Simulation summary

1. amorphous oxide of In and Zn in the atomic ratio 1:5, Zn atom (neighbours O at 1.97, 2.01, 2.02 and 2.02 Å; nearest metal Zn at 2.93 Å; 2.94 Å from the defect) at interstitial H (charge +1; as a hydroxyl; nearest metals Zn at 2.3 Å, Zn at 2.4 Å, Zn at 2.5 Å, Zn at 2.5 Å and Zn at 2.8 Å): LAK ΔSCF on r²SCAN geometries (remark: not checked against measurements; a learned potential made the glass; without the cell's charged background, about 0.2 eV higher per unit of positive charge) Zn 2p core-level binding energy shift relative to the Zn average in the defect-free film 0.15 eV
2. a-Al₂O₃ on a-InGaZnO₄, Zn atom (bonded to 3 O at 1.92 to 2.22 Å and 1 Ga at 2.45 Å; 1.6 Å from the defect's centre; 0.7 Å into the amorphous InGaZnO4 from the interface) at an O vacancy (charge 0; 0.2 Å into the amorphous InGaZnO4 from the interface) in a stack: PBEsol ΔSCF on HSE06 geometries (remark: atoms' shifts narrowly missed their lab check; one small model of the interface) ΔE_B(Zn 2p) referenced to the average line position inside the a-InGaZnO₄ layer without the defect -0.23 eV, initial-state term of the Zn 2p XPS chemical shift, measured from the mean peak position within the amorphous InGaZnO₄ layer of the model without the defect 0.19 eV, core-hole screening part of the zinc 2p XPS peak shift from the mean position inside the defect-free amorphous InGaZnO₄ layer -0.42 eV
3. amorphous oxide of Ga and Zn in the atomic ratio 1:5, Zn atom (neighbours O at 1.92, 1.97 and 2.07 Å; H at 1.61 Å; nearest metal Zn at 2.76 Å; 1.61 Å from the defect) at interstitial H (charge -1; as H on metal; nearest metals Zn at 1.6 Å, Zn at 1.7 Å, Zn at 2.7 Å, Zn at 2.9 Å and Zn at 3.0 Å): LAK ΔSCF on r²SCAN geometries (remark: not checked against measurements; a learned potential made the glass; usually not the lowest form at this charge; includes a lasting rearrangement of the glass; without the cell's charged background, about 0.2 eV higher per unit of positive charge) Zn 2p core-level binding energy shift relative to the Zn average in the defect-free film 0.35 eV
4. amorphous oxide with a metal composition of In:Ga:Zn = 5:1:6, Zn atom (with a share of the trapped electrons; neighbours O at 1.99, 2.06 and 2.17 Å; nearest metal Zn at 2.43 Å; 1.6 Å from the defect) at an O vacancy with one H 2.4 Å away (charge -1; as H on metal; the missing O was bonded to 1 In and 2 Zn; the metals nearest to the vacant site are Zn at 1.5 Å, Zn at 1.6 Å, In at 2.4 Å, Zn at 2.8 Å and Zn at 2.9 Å): r²SCAN ΔSCF (remark: not checked against measurements; a learned potential made the glass; it may ionize in a larger cell; metals trap two of the electrons, and in HSE06 such forms are almost never as stable as charge +1; without the cell's charged background, about 0.2 eV higher per unit of positive charge) Zn 2p core-level binding energy shift relative to the Zn average in the defect-free film -0.16 eV
5. am-InGaZnO₄, Zn atom (neighbours O at 2.08, 2.13, 2.15 and 2.15 Å; H at 1.58 Å; nearest metal Zn at 2.73 Å; 1.58 Å from the defect) at an O vacancy with one H 2.7 Å away (charge -1; as H on metal; the missing O was bonded to 1 In and 3 Zn; the metals nearest to the vacant site are In at 1.4 Å, Zn at 2.2 Å, Zn at 2.4 Å, Zn at 3.0 Å and In at 3.2 Å): r²SCAN ΔSCF (remark: not checked against measurements; a learned potential made the glass; metals trap two of the electrons, and in HSE06 such forms are almost never as stable as charge +1; includes a lasting rearrangement of the glass; without the cell's charged background, about 0.2 eV higher per unit of positive charge) Zn 2p core-level binding energy shift relative to the Zn average in the defect-free film 0.14 eV
6. amorphous oxide with a metal composition of In:Ga:Zn = 1:1:2, Zn atom (with a share of the trapped electrons; neighbours O at 1.93, 1.95 and 1.98 Å; nearest metal Ga at 2.47 Å; 1.49 Å from the defect) at an O vacancy (charge 0; the missing O was bonded to 2 Ga and 1 Zn; nearest metals Zn at 1.5 Å, Ga at 1.8 Å, Ga at 2.1 Å, Zn at 3.1 Å and Zn at 3.3 Å): HSE06 ΔSCF on r²SCAN geometries (remark: not checked against measurements; a learned potential made the glass; includes a lasting rearrangement of the glass) Zn 2p core-level binding energy shift relative to the Zn average in the defect-free film -0.63 eV
7. amorphous Ga-Zn oxide (Ga:Zn = 1:1), Zn atom (with a share of the trapped electrons; neighbours O at 1.93, 2.00 and 2.12 Å; nearest metal Ga at 2.56 Å; 1.77 Å from the defect) at an O vacancy (charge 0; the missing O was bonded to 1 Ga and 2 Zn; nearest metals Ga at 1.5 Å, Zn at 1.8 Å, Zn at 2.1 Å, Ga at 2.8 Å and Ga at 3.3 Å): LAK ΔSCF on r²SCAN geometries (remark: not checked against measurements; a learned potential made the glass) Zn 2p core-level binding energy shift relative to the Zn average in the defect-free film -0.15 eV
8. amorphous oxide with a metal composition of In:Ga:Zn = 1:3:6, Zn atom (neighbours O at 1.89, 1.98, 2.01 and 2.48 Å; nearest metal Ga at 2.90 Å; 3.95 Å from the defect) at interstitial H (charge +1; as a hydroxyl; nearest metals Ga at 2.4 Å, Zn at 2.6 Å, Zn at 2.6 Å, Ga at 2.8 Å and Zn at 3.1 Å): LAK ΔSCF on r²SCAN geometries (remark: not checked against measurements; a learned potential made the glass; without the cell's charged background, about 0.2 eV higher per unit of positive charge) Zn 2p core-level binding energy shift relative to the Zn average in the defect-free film 1.08 eV
9. amorphous oxide with a metal composition of In:Ga:Zn = 1:1:4, Zn atom (with a share of the trapped electrons; neighbours O at 1.96 and 1.97 Å; nearest metal Zn at 2.42 Å; 1.66 Å from the defect) at an O vacancy with one H 4.2 Å away (charge -1; as H on metal; the missing O was bonded to 4 Zn; the metals nearest to the vacant site are Zn at 1.5 Å, Zn at 1.7 Å, In at 2.1 Å, Zn at 2.7 Å and Zn at 3.3 Å): r²SCAN ΔSCF (remark: not checked against measurements; a learned potential made the glass; it may ionize in a larger cell; metals trap two of the electrons, and in HSE06 such forms are almost never as stable as charge +1; without the cell's charged background, about 0.2 eV higher per unit of positive charge) Zn 2p core-level binding energy shift relative to the Zn average in the defect-free film -0.18 eV
10. amorphous oxide with a metal composition of In:Ga:Zn = 2:1:3, Zn atom (neighbours O at 1.88, 1.99, 2.00 and 2.03 Å; nearest metal Zn at 2.76 Å), quenched structure 5, no defects: LAK ΔSCF on r²SCAN geometries (remark: not checked against measurements; a learned potential made the glass) Zn 2p core-level binding energy shift relative to the Zn average in the defect-free film -0.22 eV
11. amorphous oxide of In and Zn in the atomic ratio 1:1, Zn atom (neighbours O at 1.99, 2.01, 2.03 and 2.08 Å; nearest metal Zn at 2.96 Å; 2.26 Å from the defect) at interstitial H (charge +1; as a hydroxyl; nearest metals Zn at 2.3 Å, Zn at 2.3 Å, Zn at 2.6 Å, In at 2.6 Å and In at 2.8 Å): r²SCAN ΔSCF (remark: not checked against measurements; a learned potential made the glass; without the cell's charged background, about 0.2 eV higher per unit of positive charge) Zn 2p core-level binding energy shift relative to the Zn average in the defect-free film 0.47 eV
12. amorphous oxide of Ga and Zn in the atomic ratio 1:2, Zn atom (with a share of the trapped electrons; neighbours O at 2.01, 2.14 and 2.19 Å; nearest metal Zn at 2.46 Å; 1.97 Å from the defect) at an O vacancy (charge 0; the missing O was bonded to 4 Zn; nearest metals Zn at 1.7 Å, Zn at 1.8 Å, Zn at 2.0 Å, Zn at 3.1 Å and Zn at 3.3 Å): HSE06 ΔSCF on r²SCAN geometries (remark: not checked against measurements; a learned potential made the glass) Zn 2p core-level binding energy shift relative to the Zn average in the defect-free film -0.20 eV